compound	case	functional	remark	ΔE_elec of reaction [eV]	reaction free energy at 200 °C with each gas at 1 bar [eV]	reaction free energy at 300 °C with each gas at 1 bar [eV]	reaction free energy at 400 °C with each gas at 1 bar [eV]
reaction Ru(dmbd)(CO)3(g) + 6 HCOOH(g) → Ru(s) + 15 CO(g) + 11 H2(g)	dmbd: 2,3-dimethylbutadiene	r2SCAN+rVV10//rev-vdW-DF2	this method missed its lab check, putting depositions too far uphill	19.89	4.42	1.81	-0.80
reaction NiCp(NO)(g) + 6 SiH2Cl2(g) → NiSi2(s) + CpH(g) + 4 SiHCl3(g) + 7/2 H2(g) + NO(g)	-	rev-vdW-DF2	this method missed its lab check, putting depositions too far uphill	-0.55	-1.82	-2.05	-2.29
the reaction Rh(acac)(cod)(g) → Rh(s) + CH2CO(g) + 5 C2H2(g) + CO(g) + 7/2 H2(g)	acac: acetylacetonate, cod: 1,5-cyclooctadiene	rev-vdW-DF2	this method missed its lab check, putting depositions too far uphill	15.59	7.02	5.53	4.02
the reaction Ir(CH2CHCH2)3(g) + 9 NH3(g) → Ir(s) + 9 HCN(g) + 33/2 H2(g)	-	rev-vdW-DF2	this method missed its lab check, putting depositions too far uphill	18.14	4.64	2.60	0.52
reaction 2 MoOCl3(g) + Si2H6(g) → Mo(s) + MoO2Cl2(g) + 2 SiCl2(g) + 3 H2(g)	-	r2SCAN+rVV10//rev-vdW-DF2	this method missed its lab check, putting depositions too far uphill	0.67	-1.00	-1.31	-1.62
reaction Ru(EtCp)2(g) + SiH4(g) → RuSi(s) + 2 cyclo[C(CHCH3)CHCHCHCH](g) + 3 H2(g)	-	rev-vdW-DF2	this method missed its lab check, putting depositions too far uphill	1.04	-1.41	-1.85	-2.29
overall reaction Mo(PF3)6 (g) + Si2H6 (g) → MoSi2 (s) + 6PF3 (g) + 3H2 (g)	-	RPBE//rev-vdW-DF2	this method missed its lab check, putting depositions too far uphill	0.33	-5.02	-6.02	-7.00
the reaction [RuCl2(CO)3]2(g) + 8 SiHCl3(g) → Ru2Si3(s) + 5 SiCl4(g) + 6 CO(g) + 8 HCl(g)	-	r2SCAN+rVV10//rev-vdW-DF2	this method missed its lab check, putting depositions too far uphill	6.96	0.25	-1.02	-2.29
reaction Co(acac)3(g) + 1/3 Si3H8(g) → CoSi(s) + 9/4 CH3CHCHC(CH3)O(g) + 15/4 CO(g) + 17/6 H2(g)	acac: acetylacetonate	optB88-vdW//rev-vdW-DF2	this method missed its lab check, putting depositions too far uphill	5.28	-1.00	-2.14	-3.28
reaction IrH(PF3)4(g) + Al(C2H5)3(g) → IrAl(s) + 4 PF3(g) + 3 C2H4(g) + 2 H2(g)	-	r2SCAN+rVV10//rev-vdW-DF2	this method missed its lab check, putting depositions too far uphill	3.97	-1.42	-2.39	-3.35
reaction Co(EtCp)2(g) + AlH3(N(CH3)3)(g) → CoAl(s) + 3/4 CH2CHCCH(g) + 13/2 C2H4(g) + HCN(g)	-	RPBE//rev-vdW-DF2	this method missed its lab check, putting depositions too far uphill	3.26	-2.05	-3.08	-4.10
reaction 21 CuAl2(s) + Cu(hfac)2(g) → 4/3 Al2O3(s) + 10/3 Al4C3(s) + 4 AlF3(s) + 22 CuAl(s) + H2(g)	hfac: hexafluoroacetylacetonate	rev-vdW-DF2	this method missed its lab check, putting depositions too far uphill	-52.07	-50.04	-49.50	-48.96
reaction Ti(CH3)Cl3(g) + 5 Al(CH3)2Cl(g) + 7/2 H2(g) → TiAl(s) + 4 Al(CH3)Cl2(g) + 7 CH4(g)	-	rev-vdW-DF2	this method missed its lab check, putting depositions too far uphill	-4.75	-4.34	-4.36	-4.38
the reaction Pt(MeCp)(CH3)3(g) + H2(g) → Pt(s) + cyclo[C(CH2)CHCHCHCH](g) + 3 CH4(g)	-	RPBE//rev-vdW-DF2	this method missed its lab check, putting depositions too far uphill	-2.30	-3.52	-3.77	-4.01
reaction Ti(N(CH3)2)2Cl2(g) + 15/4 [AlH(CH3)2]2(g) → Al3Ti(s) + 2 Al(N(CH3)2)(CH3)2(g) + 2 Al(CH3)2Cl(g) + 1/2 AlH2(CH3)(g) + 13/2 CH4(g)	-	rev-vdW-DF2	this method missed its lab check, putting depositions too far uphill	-2.51	-5.75	-6.47	-7.17
reaction 2 Ni(iPr-dad)2(g) + SiCl4(g) → Ni2Si(s) + 4 CH3CN(g) + 10 C2H4(g) + 4 HCN(g) + 2 H2(g) + 4 HCl(g)	iPr-dad: 1,4-diisopropyl-1,4-diazabutadiene	RPBE//rev-vdW-DF2	this method missed its lab check, putting depositions too far uphill	13.21	-5.45	-8.85	-12.23
reaction Rh(acac)3(g) + AlCl3(g) + 12 H2(g) → RhAl(s) + 15/2 C2H4(g) + 3 HCl(g) + 6 H2O(g)	acac: acetylacetonate	r2SCAN+rVV10//rev-vdW-DF2	this method missed its lab check, putting depositions too far uphill	1.79	-0.34	-1.03	-1.69
reaction 2 Rh(CH2CHCH2)(CO)2(g) + 5 Al(CH3)3(g) → Rh2Al5(s) + 21/2 C2H2(g) + 4 CO(g) + 17 H2(g)	-	rev-vdW-DF2	this method missed its lab check, putting depositions too far uphill	27.79	10.29	7.40	4.47
reaction Sc(acac)3(g) + 3 [AlCl3]2(g) + 6 H2(g) → Al3Sc(s) + 3 Al(acac)Cl2(g) + 12 HCl(g)	acac: acetylacetonate	rev-vdW-DF2	this method missed its lab check, putting depositions too far uphill	13.11	9.49	8.75	8.03
the reaction TaCp(CO)4(g) + 4 SiH3Cl(g) → TaSi2(s) + 2 SiH2Cl2(g) + 5/2 C2H4(g) + 4 CO(g) + 3/2 H2(g)	-	rev-vdW-DF2	this method missed its lab check, putting depositions too far uphill	1.97	-1.35	-2.04	-2.72
reaction Co(CO)3(NO)(g) + 9/2 SiH2Cl2(g) → CoSi2(s) + 5/2 SiCl2(g) + 3 CO(g) + 4 HCl(g) + NH3(g) + H2O(g)	-	rev-vdW-DF2	this method missed its lab check, putting depositions too far uphill	4.52	0.65	-0.16	-0.96
reaction 49/3 CuAl2(s) + Cu(hfac)(vtms)(g) → 2/3 Al2O3(s) + 3 Al4C3(s) + 2 AlF3(s) + 52/3 CuAl(s) + SiC(s) + 13/2 H2(g)	hfac: hexafluoroacetylacetonate, vtms: vinyltrimethylsilane, SiC5H12	optB88-vdW//rev-vdW-DF2	this method missed its lab check, putting depositions too far uphill	-29.01	-31.61	-31.84	-32.07
reaction 2 CoCp(CO)2(g) + 5 Al(CH3)3(g) + 15/2 H2(g) → Co2Al5(s) + 2 CH3CHCH2(g) + 2 C2H4(g) + 4 CO(g) + 10 CH3(g) + 5 CH4(g)	-	r2SCAN+rVV10//rev-vdW-DF2	this method missed its lab check, putting depositions too far uphill	11.10	5.70	4.54	3.43
reaction 1/2 [Al(N(CH3)2)3]2(g) + 1/3 [CuI]3(g) → Cu(s) + Al(N(CH3)2)2I(g) + CH3NCH2(g) + 1/2 H2(g)	-	optB88-vdW//rev-vdW-DF2	this method missed its lab check, putting depositions too far uphill	1.60	0.07	-0.20	-0.48
reaction 9 Mo(s) + SiH(CH3)3(g) → Mo3Si(s) + 3 Mo2C(s) + 5 H2(g)	-	optB88-vdW//rev-vdW-DF2	not checked against measurements	-0.32	-3.21	-3.61	-4.04
reaction WOCl4(g) + 5/3 Si3H8(g) → WSi2(s) + 2 SiCl2(g) + SiO(g) + 20/3 H2(g)	-	RPBE//rev-vdW-DF2	this method missed its lab check, putting depositions too far uphill	1.15	-3.08	-3.87	-4.67
reaction Ni(CH2CHCH2)Cp(g) + 1.089 AlH(CH3)2(g) → NiAl(s) + 0.08929 AlCp(g) + 1.946 CpH(g) + 11/4 H2(g)	-	optB88-vdW//rev-vdW-DF2	this method missed its lab check, putting depositions too far uphill	-0.65	-2.21	-2.46	-2.71
reaction 3 Ir(acac)3(g) + 5 SiH4(g) → Ir3Si5(s) + 9/2 CH3CHCH2(g) + 9 CH2CO(g) + 9/2 C2H4(g) + 9/2 CO2(g) + 10 H2(g)	acac: acetylacetonate	r2SCAN+rVV10//rev-vdW-DF2	this method missed its lab check, putting depositions too far uphill	10.97	-9.20	-12.95	-16.69
the reaction Ta(CH3O)5(g) + 4 [AlCl3]2(g) + 7 H2(g) → Al3Ta(s) + 5 Al(CH3O)Cl2(g) + 14 HCl(g)	-	RPBE//rev-vdW-DF2	this method missed its lab check, putting depositions too far uphill	15.76	10.20	9.07	7.96